Zn at an interstitial site (Znᵢ) in Ca₆Sn₂O (Fm3̄m) was studied in the study of a defect (r2SCAN, against HSE06's band edges), where its ΔHf of the defect at EF = E_VBM + Eg/2 in its most favorable growth limit equals 2.41 eV and its interstitial E_f at EF = Eg/2 (elemental chemical potential) equals 1.90 eV.
Within the study of doping limits (r2SCAN, against HSE06's band edges), Mg2SnGeN4 (Pmn21) is found to have an E_CBM − E_pin for n-type doping of -0.08 eV, a p-type dopability limit above the valence band edge of 1.14 eV and a larger of the n-type and p-type doping limits of 1.14 eV.
Y₅Zr₃N₈ (R3̄m) was studied in r²SCAN, where its bulk modulus B0 equals 204 GPa.
Within r2SCAN+rVV10, Mg3ZnTe4 (I-42m) is found to have a mean atomic volume of 32.0 A^3/atom.
YZrN₂ (R3̄m) was studied in r²SCAN, where its mean atomic volume equals 13.2 A^3/atom.
Within HSE, RbAlTi₃O₈ (Cm) is found to have a computed smallest direct gap of 4.29 eV and a computed energy gap including spin-orbit interaction of 4.25 eV.
Within r²SCAN, HfZr₄N₅ (310) (I4/m) is found to have a work function φ of 2.15 eV.
The (102) surface of Ni3RuGe2 (Pmc21) was studied in r²SCAN (remark: on the RuGe side of (102), next to Ni), where its r2SCAN activation energy for dissociation of adsorbed H₂S equals 0.09 eV and its r2SCAN final-state (FS) energy of H₂S split into neighbouring adsorbates equals -1.55 eV.
Within r²SCAN, Ca₃InO (Pm3̄m) is found to have a modulus of rigidity (G) of 30 GPa and a Young's modulus of elasticity of 76 GPa.
MoSI (F4̄3m) was studied in r2SCAN+rVV10, where its ρ_calc equals 6.05 g/cc, its formation energy with respect to competing phases equals -23 meV per atom and its cohesive energy equals 4.25 eV atom⁻¹.
As measured, NiO(OH) (phase not stated) has an optical gap of 1.75 eV (approximate, n-type, charged electrode material, optical absorption). NiO(OH) (nickel oxide hydroxide) (Cm) was studied in r2SCAN+U+rVV10, where its computed band gap equals 0.11 eV.
Within a fit to the RPA's screening (on r2SCAN's bands), LaSbS₃ (P2₁/c) is found to have an inverse screening length of 1.24 Å⁻¹.